formula	symmetry	functional	result
Y2NiP	Amm2	LAK	average DOS within approximately ±0.2 eV of the Fermi level 0.664 states/eV per atom; average Fermi velocity 2.693 10⁵ m/s
LaScRhSi₂	I-4m2, #119	PBEsol	average DOS within approximately ±0.2 eV of the Fermi level 0.479 states/eV per atom; Voigt–Reuss–Hill shear modulus 40.85 GPa; Young's modulus (Voigt–Reuss–Hill average) 109.6 GPa; elastic tensor component C11 145.8 GPa; elastic tensor component C12 124.7 GPa; elastic tensor component C13 77.23 GPa